{"formula": "Ce2SbN2", "sg": "I4/mmm", "xc": "PBEsol", "Kondo-model probability of an empty cerium 4f shell [%]": 51, "base-10 logarithm of the Kondo temperature in K": 4.3, "4f hybridization strength averaged over the 3 eV below the Fermi level [meV]": 474}